compound  space group  system  method  remark  result
hexagonal GaN  -  cadmium replacing gallium, charge 0, spin 1/2, about Cs symmetry, nucleus: Ga with 4 N at 1.94 to 1.95 Å, 1.95 Å from the atom with the most spin  DFT-HSE06  the isotropic part lacks core polarization  principal ⁶⁹Ga hyperfine value (smallest in size) -82.7 MHz; principal ⁶⁹Ga hyperfine value (middle in size) -87.1 MHz; principal ⁶⁹Ga hyperfine value (largest in size) -88.6 MHz
amorphous indium-zinc oxide (2:1 In:Zn)  -  Zn atom (bonded to 4 O at 1.93 to 2.01 Å), defect-free, quenched sample 5  DFT-r2SCAN  such values missed their lab check; a learned potential made the glass; the sign means little, as η is near 1  quadrupole coupling C_Q of ⁶⁷Zn -13.6 MHz; field-gradient asymmetry η 0.94
missing O atom with N added, near the boundary of amorphous Al2O3 on amorphous In3GaZn2O8  -  2.6 Å into the amorphous In3GaZn2O8 from interface 1  DFT-r2SCAN  one site in one model; a metastable level in HSE06; the glass itself may hold the carrier; the defect moves or rebonds away from this site; includes a wider rearrangement of the stack; the same calculation in HSE06 missed its lab check  transition level above valence band of amorphous In3GaZn2O8 (+3/+2) 0.93 eV
corundum (Al2O3)  -  scandium replacing aluminum, charge -1, spin 1/2, about C1 symmetry, nucleus: Al with 6 O at 1.84 to 2.00 Å, 2.85 Å from the atom with the most spin  DD-PBE0 on HSE06 geometries  the isotropic part lacks core polarization  isotropic ²⁷Al hyperfine coupling a 4.88 MHz; axial ²⁷Al hyperfine coupling b (A∥ = a + 2b) 0.61 MHz
W  Im-3m  scandium impurity atoms dissolved  PBEsol on r2SCAN geometries  the same calculation in r2SCAN missed its lab check on differences between solutes  equilibrium activation energy of diffusion by vacancies, from its most stable site 5.15 eV
interstitial H in amorphous Sn-Zn oxide (Sn:Zn = 2:1)  -  mean over 4 sites with 1 Sn + 1 Zn around the site, Fermi level at the conduction band minimum, against ½H2  DFT-HSE06  a learned potential made the glass; not checked against measurements  formation energy (charge -1, counting only the hydride at -1) 1.68 eV
Pb2ZrTiO6  R3m  interstitial Mn  DFT-r2SCAN  a lower state may be missing; this charge state isn't settled  local moment on the Mn atom (charge +7, in its PAW sphere) 2.96 μB; local moment on the Mn atom (charge +4, in its PAW sphere) 2.94 μB; local moment on the Mn atom (charge +3, in its PAW sphere) 3.44 μB; local moment on the Mn atom (charge +2, in its PAW sphere) 2.88 μB; local moment on the Mn atom (charge +1, in its PAW sphere) 2.50 μB; local moment on the Mn atom (charge 0, in its PAW sphere) 2.28 μB
H_O (one H on an O site) in amorphous In-Ga-Sn oxide with In:Ga:Sn = 4:1:1  -  mean over sites  HSE06 (relaxed in HSE06)  a learned potential made the glass; not checked against measurements; the RPA puts such levels lower in energy; some of its traps are shallow in r2SCAN, and may ionise in a larger cell; leaves out sites that trap nothing; at some sites another trap is over 1 eV lower  transition level below conduction band (+1/-1) -0.87 eV; transition level below conduction band (+1/-1, after any downhill hop at each charge) -1.09 eV
amorphous indium-zinc oxide (1:2 In:Zn)  -  In atom (with a share of the trapped electrons; neighbours O at 2.11, 2.21 and 2.22 Å; nearest metal Zn at 2.61 Å; 2.76 Å from the defect) at interstitial H (charge -1; as a hydroxyl; nearest metals In at 2.5 Å, In at 2.6 Å, In at 2.8 Å, In at 2.9 Å and In at 3.3 Å)  LAK ΔSCF on r2SCAN geometries  not checked against measurements; a learned potential made the glass; metals trap two of the electrons, and in HSE06 such forms are almost never as stable as charge +1; includes a lasting rearrangement of the glass; without the cell's charged background, about 0.2 eV higher per unit of positive charge  core-level In 3d binding-energy shift (relative to its element's mean in the defect-free film) -0.03 eV
adsorbate-free Mo(110)  -  band of the rock of CH3 bonded to In (2 modes per cell) at the reacting site after the step InMe3 → InMe2* + Me*, 1.1 nm² cell  r2SCAN+rVV10  such values missed their lab check in r2SCAN+rVV10; the product may have lower forms  harmonic wavenumber (intensity-weighted mean) 685 cm-1; harmonic wavenumber with D in place of H 518 cm-1
a-InGaZnO4 (6.9 OH/nm²)  -  loss peak (mostly the antisymmetric C-H stretch of CH3 bonded to Ga) in the infrared difference spectrum (after less before, reacting groups only, field normal to the surface, 20 cm-1 line width) of the step O-GaMe2* + H2O → O-GaMe(OH)* + CH4 (earlier: GaMe3 binds at O-H and loses Me as CH4), 1.2 nm² cell  r2SCAN+rVV10  not checked against measurements; one small patch, and a learned potential made the glass; the product may have lower forms  infrared intensity lost (per cell, as that of one line of the same height) 15 km/mol
the gas-phase protolysis Ir(CH2CHCHCH2)Cp + N2H4 → Ir(CH2CHCHCH2)(NH2NH) + CpH  -  -  ωB97X-D3(BJ)  -  activation entropy at 298 K and 1 bar (from separated reactants, singlet path) -181.9 J/(mol K); zero-point contribution to the activation enthalpy (from separated reactants, singlet path) -8.0 kJ/mol
amorphous phase of In-Ga-Zn-O with 2:3:1 cation stoichiometry  -  H atom (neighbours Ga at 1.76 Å (which has 4 O), Zn at 1.84 Å (2 O), Ga at 1.92 Å (4 O); nearest O at 2.36 and 2.42 Å) at an O vacancy holding one H (charge -1; as H on metal; the missing O was bonded to 1 In, 2 Ga and 1 Zn; nearest metals Zn at 1.6 Å, Ga at 2.0 Å, Ga at 2.1 Å, In at 2.5 Å and Ga at 2.9 Å)  HSE06 on r2SCAN geometries  such values missed their lab check, which had only other elements; a learned potential made the glass; it may ionize in a larger cell; metals trap two of the electrons, and in HSE06 such forms are almost never as stable as charge +1  quadrupole coupling C_Q of ²H -0.042 MHz; field-gradient asymmetry η 0.29
monoclinic HfO2  P21/c  La on Hf's site next to Y on Hf's site, charge -1, spin 1/2, about C1 symmetry, nucleus: Hf with 7 O at 2.04 to 2.22 Å, 3.0 Å from the atom with the most spin  r2SCAN on HSE06 geometries  this charge is never the stable one; the isotropic part lacks core polarization  isotropic ¹⁷⁷Hf hyperfine coupling a -6.71 MHz; axial ¹⁷⁷Hf hyperfine coupling b (A∥ = a + 2b) -0.38 MHz
amorphous In-Ga-Zn oxide (In:Ga:Zn = 3:1:2)  -  O atom (neighbours Ga at 1.84 Å (which has 4 O), Zn at 2.00 Å (4 O), In at 2.25 Å (6 O)), defect-free, quenched sample 5, 1 eV broadening, energy scale calibrated to ZnO's measured peak  LAK with a full core hole on r2SCAN geometries  not checked against measurements; a learned potential made the glass  peak cross-section of the O K-edge absorption (1st of 2 peaks) 1.27 Mb; peak cross-section of the O K-edge absorption (2nd of 2 peaks) 0.45 Mb
the gas-phase abstraction RhH(PF3)4 + O → Rh(PF3)4 + OH  -  -  ωB97X-D3(BJ)  -  Rh-H distance (reacting bond in the first reactant) 1.59 Å; Rh-H Mayer bond order (reacting bond in the first reactant) 0.77; Hirshfeld charge on the Rh in the first reactant -0.02 e
amorphous indium-gallium oxide (1:1 In:Ga)  -  O atom (bonded to 2 In and 1 Ga; 1.44 Å from the defect) at interstitial H (charge +1; as a hydroxyl; nearest metals Ga at 2.4 Å, Ga at 2.7 Å, In at 2.8 Å, In at 2.8 Å and In at 2.8 Å)  DFT-r2SCAN  not checked against measurements; a learned potential made the glass; without the cell's charged background, about 0.2 eV higher per unit of positive charge; with the core hole its sign may differ  initial-state O 1s binding-energy shift (relative to its element's mean in the defect-free film) 0.32 eV; initial-state O 1s binding-energy shift (relative to the same atom without the defect) 0.75 eV
AuAl2  Fm-3m  Li migration by the vacancy mechanism, on Al's site, paired with a vacancy of Al  DFT-r2SCAN  not checked against measurements  solute-vacancy binding energy (positive if they attract) 0.15 eV
isolated Co adatom on strained Ir(111) (in-plane εxx = εyy = −1.5%)  -  -  transition-state theory on PBEsol with r2SCAN+rVV10's prefactor  not checked against measurements  rate per path of hopping in the easiest direction (25 °C) 2e+08 s⁻¹; rate per path of hopping in the easiest direction (100 °C) 1.3e+09 s⁻¹; rate per path of hopping in the easiest direction (250 °C) 1.1e+10 s⁻¹; rate per path of hopping in the easiest direction (400 °C) 3.6e+10 s⁻¹
ordered Hf0.5Zr0.5O2  Pc  aluminum-hydrogen pair (Al(Zr)–H(i)), polar orthorhombic phase, Hf and Zr in alternate (001) planes, charge -1, spin 1/2, about C1 symmetry, nucleus: Zr with 7 O at 2.06 to 2.28 Å, 3.47 Å from the atom with the most spin  DFT-HSE06  hardly checked against measurements for such a metal; this charge is never the stable one; the orbital term is left out, and may be large; the isotropic part lacks core polarization  axial ⁹¹Zr hyperfine coupling b (A∥ = a + 2b) -1.79 MHz
reaction Al(dmap)Cl* → AlCl* + dmap* on Al-terminated Ni2Al3(10-11)  -  dmap: 1-dimethylamino-2-propoxide  optB88-vdW//rev-vdW-DF2  this method puts whole depositions too far uphill  reaction energy (each species adsorbed separately) 0.02 eV
4H-SiC  -  complex of vanadium replacing silicon and the fluorine interstitial, 4H polytype, charge +2, on the Si site with 4 C at 1.88 to 1.89 Å  DFT-r2SCAN  -  Bader charge of C (mean over 3 atoms 2.0 Å from the defect's centre) -2.28 e; Bader charge of C (one atom 2.4 Å from the defect's centre) -1.50 e; Bader charge of C (one atom 3.0 Å from the defect's centre) -2.52 e; Bader charge of Si (mean over 2 atoms 3.0 Å from the defect's centre) 2.74 e; Bader charge of Si (mean over 3 atoms 3.2 Å from the defect's centre) 2.70 e; Bader charge of Si (mean over 3 atoms 3.3 Å from the defect's centre) 2.75 e
clean (2×2) adatom-reconstructed Si(111) surface, with rest atoms, after uptake of 1.3 Cl atoms/nm²  -  removal of one surface atom as SiCl2(g), 1.53 nm² cell  r2SCAN+rVV10  not checked against measurements; an upper bound  removal energy (at the easiest site found, with any ligands taken from the surface) 4.22 eV
O vacancy in the interface region of SiO2 on relaxed Si0.25Ge0.75(001)  -  0.0 Å into the amorphous SiO2 from interface 1, at a site bonded to 2 Si  DFT-HSE06  one site in one model; this method missed its lab check  isotropic Si-29 hyperfine coupling of the atom with the most spin (charge state -1) -731.5 MHz